crystal, system, theory, remark, result
the reaction AlClF2* → AlF2* + Cl* on Al-terminated Al3Ta(110), -, harmonic transition-state theory on RPBE//rev-vdW-DF2, -, "log10 of the forward rate constant in s⁻¹ (200 °C) 6.2; log10 of the forward rate constant in s⁻¹ (300 °C) 7.4; log10 of the forward rate constant in s⁻¹ (400 °C) 8.2; log10 of the backward rate constant in s⁻¹ (300 °C, per site at unit coverages) 12.1; log10 of the reaction probability per collision from the gas (300 °C) 0.0"
gaseous GeH3(iBu), name: isobutylgermane, PBE0-D3(BJ)//ωB97X-D3(BJ), not checked against measurements, vertical ionization energy 10.07 eV; adiabatic ionization energy 9.09 eV